{"compound": "amorphous SiO2 with 4.1 OH per nm²", "system": "Mo(C6H6)2 adsorbed on a full inhibitor layer of acetic acid (bound by AcOH + OH* → C2H3O2* + H2O; 3.4 per nm²), 1.45 nm² cell, gas at 10 Pa", "method": "transition-state theory on HSE06-D3(BJ)//r2SCAN+rVV10", "remark": "not checked against measurements; a structure isn't fully relaxed; one patch of a glass that a learned potential made; the slab has a lower form; with estimated vibrations", "log10 of the equilibrium site occupancy (fraction of sites) by the intact molecule at 250 °C, neglecting reactions": -6.2}